Relaxed structures from a DFT study of CoSi2 (Fm-3m); fluorite-type structure, in shear on (111) along [1-10]

They can include metastable forms, forms that only their symmetry keeps from distorting, and reference structures, such as a clean host or a free molecule. Many lattices were held, and may come from another functional.

The crystal (CoSi2), relaxed in r2SCAN with its shear strain held at 1.4% and its other strains free:
{"group": "P-1", "cell": {"a": 3.737, "b": 3.75, "c": 3.757, "alpha": 119.84, "beta": 119.5, "gamma": 90.37}, "sites": [["Co", "1a", 0, 0, 0], ["Si", "2i", 0.2499, 0.7499, 0.4988]]}

The crystal (CoSi2), relaxed in r2SCAN with its shear strain held at 3.5% and its other strains free:
{"group": "P-1", "cell": {"a": 3.706, "b": 3.743, "c": 3.76, "alpha": 119.61, "beta": 118.76, "gamma": 90.85}, "sites": [["Co", "1a", 0, 0, 0], ["Si", "2i", 0.2494, 0.7493, 0.4966]]}

The crystal (CoSi2), relaxed in r2SCAN with its shear strain held at 7% and its other strains free:
{"group": "P-1", "cell": {"a": 3.649, "b": 3.735, "c": 3.77, "alpha": 119.31, "beta": 117.58, "gamma": 91.46}, "sites": [["Co", "1a", 0, 0, 0], ["Si", "2i", 0.2476, 0.7471, 0.4913]]}

The crystal (CoSi2), relaxed in r2SCAN with its shear strain held at 10.5% and its other strains free:
{"group": "P-1", "cell": {"a": 3.58, "b": 3.741, "c": 3.785, "alpha": 119.18, "beta": 116.42, "gamma": 91.84}, "sites": [["Co", "1a", 0, 0, 0], ["Si", "2i", 0.2438, 0.7429, 0.4826]]}

The crystal (CoSi2), relaxed in r2SCAN with its shear strain held at 14% and its other strains free:
{"group": "P-1", "cell": {"a": 3.507, "b": 3.753, "c": 3.803, "alpha": 119.13, "beta": 115.26, "gamma": 92.14}, "sites": [["Co", "1a", 0, 0, 0], ["Si", "2i", 0.2395, 0.738, 0.4727]]}

The crystal (CoSi2), relaxed in r2SCAN with its shear strain held at 17.5% and its other strains free:
{"group": "P-1", "cell": {"a": 3.433, "b": 3.766, "c": 3.82, "alpha": 119.06, "beta": 114.07, "gamma": 92.46}, "sites": [["Co", "1a", 0, 0, 0], ["Si", "2i", 0.2353, 0.7333, 0.4635]]}

The crystal (CoSi2), relaxed in r2SCAN with its shear strain held at 21% and its other strains free:
{"group": "P-1", "cell": {"a": 3.368, "b": 3.776, "c": 3.831, "alpha": 118.94, "beta": 112.71, "gamma": 93.0}, "sites": [["Co", "1a", 0, 0, 0], ["Si", "2i", 0.2324, 0.7294, 0.4562]]}

The crystal (CoSi2), relaxed in r2SCAN with its shear strain held at 24.5% and its other strains free:
{"group": "P-1", "cell": {"a": 3.305, "b": 3.791, "c": 3.839, "alpha": 118.91, "beta": 111.22, "gamma": 93.68}, "sites": [["Co", "1a", 0, 0, 0], ["Si", "2i", 0.2298, 0.7257, 0.4487]]}

The crystal (CoSi2), relaxed in r2SCAN with its shear strain held at 28% and its other strains free:
{"group": "P-1", "cell": {"a": 3.238, "b": 3.824, "c": 3.835, "alpha": 119.0, "beta": 109.49, "gamma": 94.59}, "sites": [["Co", "1a", 0, 0, 0], ["Si", "2i", 0.2261, 0.7204, 0.4388]]}

The crystal (CoSi2), relaxed in r2SCAN with its shear strain held at 31.5% and its other strains free:
{"group": "P-1", "cell": {"a": 3.197, "b": 3.822, "c": 3.836, "alpha": 118.79, "beta": 95.79, "gamma": 107.58}, "sites": [["Co", "1a", 0, 0, 0], ["Si", "2i", 0.2258, 0.432, 0.7163]]}

The crystal (CoSi2), relaxed in r2SCAN with its shear strain held at 35% and its other strains free:
{"group": "P-1", "cell": {"a": 3.162, "b": 3.798, "c": 3.858, "alpha": 118.59, "beta": 97.17, "gamma": 105.46}, "sites": [["Co", "1a", 0, 0, 0], ["Si", "2i", 0.2247, 0.4229, 0.711]]}

The crystal (CoSi2), relaxed in r2SCAN with its shear strain held at 38.5% and its other strains free:
{"group": "P-1", "cell": {"a": 3.121, "b": 3.75, "c": 3.912, "alpha": 118.35, "beta": 99.16, "gamma": 102.96}, "sites": [["Co", "1a", 0, 0, 0], ["Si", "2i", 0.2243, 0.4094, 0.7035]]}

The crystal (CoSi2), relaxed in r2SCAN with its shear strain held at 42% and its other strains free:
{"group": "P-1", "cell": {"a": 3.21, "b": 3.231, "c": 4.075, "alpha": 113.2, "beta": 108.24, "gamma": 95.51}, "sites": [["Co", "1a", 0, 0, 0], ["Si", "2i", 0.3106, 0.3587, 0.6708]]}

The crystal (CoSi2), relaxed in r2SCAN with its shear strain held at 36.75% and its other strains free:
{"group": "P-1", "cell": {"a": 3.141, "b": 3.776, "c": 3.882, "alpha": 118.48, "beta": 98.13, "gamma": 104.24}, "sites": [["Co", "1a", 0, 0, 0], ["Si", "2i", 0.2246, 0.4165, 0.7074]]}

The crystal (CoSi2), relaxed in PBEsol with its shear strain held at 1.4% and its other strains free:
{"group": "P-1", "cell": {"a": 3.738, "b": 3.752, "c": 3.759, "alpha": 119.84, "beta": 119.49, "gamma": 90.37}, "sites": [["Co", "1a", 0, 0, 0], ["Si", "2i", 0.2499, 0.7499, 0.4989]]}

The crystal (CoSi2), relaxed in PBEsol with its shear strain held at 3.5% and its other strains free:
{"group": "P-1", "cell": {"a": 3.707, "b": 3.746, "c": 3.761, "alpha": 119.64, "beta": 118.75, "gamma": 90.85}, "sites": [["Co", "1a", 0, 0, 0], ["Si", "2i", 0.2493, 0.7492, 0.4965]]}

The crystal (CoSi2), relaxed in PBEsol with its shear strain held at 7% and its other strains free:
{"group": "P-1", "cell": {"a": 3.648, "b": 3.74, "c": 3.771, "alpha": 119.36, "beta": 117.56, "gamma": 91.46}, "sites": [["Co", "1a", 0, 0, 0], ["Si", "2i", 0.2474, 0.7469, 0.4909]]}

The crystal (CoSi2), relaxed in PBEsol with its shear strain held at 10.5% and its other strains free:
{"group": "P-1", "cell": {"a": 3.578, "b": 3.749, "c": 3.785, "alpha": 119.26, "beta": 116.4, "gamma": 91.83}, "sites": [["Co", "1a", 0, 0, 0], ["Si", "2i", 0.2437, 0.7426, 0.4822]]}

The crystal (CoSi2), relaxed in PBEsol with its shear strain held at 14% and its other strains free:
{"group": "P-1", "cell": {"a": 3.503, "b": 3.764, "c": 3.802, "alpha": 119.23, "beta": 115.22, "gamma": 92.14}, "sites": [["Co", "1a", 0, 0, 0], ["Si", "2i", 0.2393, 0.7376, 0.4721]]}

The crystal (CoSi2), relaxed in PBEsol with its shear strain held at 17.5% and its other strains free:
{"group": "P-1", "cell": {"a": 3.425, "b": 3.781, "c": 3.818, "alpha": 119.2, "beta": 114.01, "gamma": 92.46}, "sites": [["Co", "1a", 0, 0, 0], ["Si", "2i", 0.2349, 0.7326, 0.4623]]}

The crystal (CoSi2), relaxed in PBEsol with its shear strain held at 21% and its other strains free:
{"group": "P-1", "cell": {"a": 3.353, "b": 3.8, "c": 3.828, "alpha": 119.18, "beta": 112.63, "gamma": 93.0}, "sites": [["Co", "1a", 0, 0, 0], ["Si", "2i", 0.2315, 0.7282, 0.4539]]}

The crystal (CoSi2), relaxed in PBEsol with its shear strain held at 24.5% and its other strains free:
{"group": "P-1", "cell": {"a": 3.271, "b": 3.834, "c": 3.839, "alpha": 119.37, "beta": 93.7, "gamma": 111.08}, "sites": [["Co", "1a", 0, 0, 0], ["Si", "2i", 0.2269, 0.4425, 0.7226]]}

The crystal (CoSi2), relaxed in PBEsol with its shear strain held at 28% and its other strains free:
{"group": "P-1", "cell": {"a": 3.217, "b": 3.827, "c": 3.855, "alpha": 119.23, "beta": 94.7, "gamma": 109.33}, "sites": [["Co", "1a", 0, 0, 0], ["Si", "2i", 0.2257, 0.4357, 0.7184]]}

The crystal (CoSi2), relaxed in PBEsol with its shear strain held at 31.5% and its other strains free:
{"group": "P-1", "cell": {"a": 3.165, "b": 3.812, "c": 3.879, "alpha": 119.11, "beta": 95.94, "gamma": 107.38}, "sites": [["Co", "1a", 0, 0, 0], ["Si", "2i", 0.2243, 0.427, 0.7136]]}

The crystal (CoSi2), relaxed in PBEsol with its shear strain held at 35% and its other strains free:
{"group": "P-1", "cell": {"a": 3.103, "b": 3.778, "c": 3.917, "alpha": 61.43, "beta": 67.46, "gamma": 74.87}, "sites": [["Co", "1a", 0, 0, 0], ["Si", "2i", 0.2243, 0.2912, 0.294]]}

The crystal (CoSi2), relaxed in PBEsol with its shear strain held at 38.5% and its other strains free:
{"group": "P-1", "cell": {"a": 3.007, "b": 3.74, "c": 3.946, "alpha": 63.16, "beta": 68.37, "gamma": 77.34}, "sites": [["Co", "1a", 0, 0, 0], ["Si", "2i", 0.2294, 0.2965, 0.3036]]}

The crystal (CoSi2), relaxed in PBEsol with its shear strain held at 36.75% and its other strains free:
{"group": "P-1", "cell": {"a": 3.052, "b": 3.76, "c": 3.933, "alpha": 62.33, "beta": 67.88, "gamma": 76.08}, "sites": [["Co", "1a", 0, 0, 0], ["Si", "2i", 0.2263, 0.2939, 0.2991]]}

The crystal (CoSi2), relaxed in PBEsol with its shear strain held at 35.88% and its other strains free:
{"group": "P-1", "cell": {"a": 3.081, "b": 3.768, "c": 3.925, "alpha": 61.83, "beta": 67.66, "gamma": 75.48}, "sites": [["Co", "1a", 0, 0, 0], ["Si", "2i", 0.2254, 0.2924, 0.2965]]}

The crystal (CoSi2), relaxed in PBEsol with its shear strain held at 33.69% and its other strains free:
{"group": "P-1", "cell": {"a": 3.129, "b": 3.788, "c": 3.908, "alpha": 118.96, "beta": 96.96, "gamma": 105.97}, "sites": [["Co", "1a", 0, 0, 0], ["Si", "2i", 0.2246, 0.4195, 0.7086]]}

The crystal (CoSi2), relaxed in RPBE with its shear strain held at 1.4% and its other strains free:
{"group": "P-1", "cell": {"a": 3.789, "b": 3.801, "c": 3.809, "alpha": 119.81, "beta": 119.5, "gamma": 90.38}, "sites": [["Co", "1a", 0, 0, 0], ["Si", "2i", 0.2499, 0.7499, 0.499]]}

The crystal (CoSi2), relaxed in RPBE with its shear strain held at 3.5% and its other strains free:
{"group": "P-1", "cell": {"a": 3.757, "b": 3.794, "c": 3.812, "alpha": 119.59, "beta": 118.77, "gamma": 90.86}, "sites": [["Co", "1a", 0, 0, 0], ["Si", "2i", 0.2494, 0.7493, 0.4966]]}

The crystal (CoSi2), relaxed in RPBE with its shear strain held at 7% and its other strains free:
{"group": "P-1", "cell": {"a": 3.699, "b": 3.785, "c": 3.823, "alpha": 119.28, "beta": 117.61, "gamma": 91.45}, "sites": [["Co", "1a", 0, 0, 0], ["Si", "2i", 0.2475, 0.7471, 0.4914]]}

The crystal (CoSi2), relaxed in RPBE with its shear strain held at 10.5% and its other strains free:
{"group": "P-1", "cell": {"a": 3.63, "b": 3.79, "c": 3.839, "alpha": 119.15, "beta": 116.46, "gamma": 91.82}, "sites": [["Co", "1a", 0, 0, 0], ["Si", "2i", 0.244, 0.7431, 0.4829]]}

The crystal (CoSi2), relaxed in RPBE with its shear strain held at 14% and its other strains free:
{"group": "P-1", "cell": {"a": 3.555, "b": 3.803, "c": 3.857, "alpha": 119.08, "beta": 115.3, "gamma": 92.13}, "sites": [["Co", "1a", 0, 0, 0], ["Si", "2i", 0.2395, 0.7381, 0.473]]}

The crystal (CoSi2), relaxed in RPBE with its shear strain held at 17.5% and its other strains free:
{"group": "P-1", "cell": {"a": 3.48, "b": 3.817, "c": 3.874, "alpha": 119.03, "beta": 114.1, "gamma": 92.47}, "sites": [["Co", "1a", 0, 0, 0], ["Si", "2i", 0.2355, 0.7336, 0.464]]}

The crystal (CoSi2), relaxed in RPBE with its shear strain held at 21% and its other strains free:
{"group": "P-1", "cell": {"a": 3.411, "b": 3.833, "c": 3.886, "alpha": 118.99, "beta": 112.74, "gamma": 93.0}, "sites": [["Co", "1a", 0, 0, 0], ["Si", "2i", 0.2323, 0.7295, 0.4561]]}

The crystal (CoSi2), relaxed in RPBE with its shear strain held at 24.5% and its other strains free:
{"group": "P-1", "cell": {"a": 3.346, "b": 3.853, "c": 3.892, "alpha": 118.98, "beta": 111.21, "gamma": 93.75}, "sites": [["Co", "1a", 0, 0, 0], ["Si", "2i", 0.2297, 0.7255, 0.4482]]}

The crystal (CoSi2), relaxed in RPBE with its shear strain held at 28% and its other strains free:
{"group": "P-1", "cell": {"a": 3.281, "b": 3.882, "c": 3.885, "alpha": 118.98, "beta": 94.84, "gamma": 109.4}, "sites": [["Co", "1a", 0, 0, 0], ["Si", "2i", 0.2265, 0.4381, 0.7199]]}

The crystal (CoSi2), relaxed in RPBE with its shear strain held at 31.5% and its other strains free:
{"group": "P-1", "cell": {"a": 3.236, "b": 3.865, "c": 3.905, "alpha": 118.81, "beta": 96.09, "gamma": 107.44}, "sites": [["Co", "1a", 0, 0, 0], ["Si", "2i", 0.2257, 0.4302, 0.7152]]}

The crystal (CoSi2), relaxed in RPBE with its shear strain held at 38.5% and its other strains free:
{"group": "P-1", "cell": {"a": 3.095, "b": 3.789, "c": 4.001, "alpha": 62.66, "beta": 67.98, "gamma": 77.34}, "sites": [["Co", "1a", 0, 0, 0], ["Si", "2i", 0.2286, 0.2951, 0.3022]]}

The crystal (CoSi2), relaxed in RPBE with its shear strain held at 36.75% and its other strains free:
{"group": "P-1", "cell": {"a": 3.147, "b": 3.813, "c": 3.984, "alpha": 61.6, "beta": 67.57, "gamma": 76.02}, "sites": [["Co", "1a", 0, 0, 0], ["Si", "2i", 0.2254, 0.2926, 0.2965]]}

The crystal (CoSi2), relaxed in RPBE with its shear strain held at 35.88% and its other strains free:
{"group": "P-1", "cell": {"a": 3.172, "b": 3.825, "c": 3.965, "alpha": 118.65, "beta": 98.1, "gamma": 104.63}, "sites": [["Co", "1a", 0, 0, 0], ["Si", "2i", 0.225, 0.4155, 0.7063]]}

The crystal (CoSi2), relaxed in RPBE with its shear strain held at 35% and its other strains free:
{"group": "P-1", "cell": {"a": 3.189, "b": 3.836, "c": 3.944, "alpha": 118.64, "beta": 97.62, "gamma": 105.25}, "sites": [["Co", "1a", 0, 0, 0], ["Si", "2i", 0.2254, 0.4194, 0.7085]]}
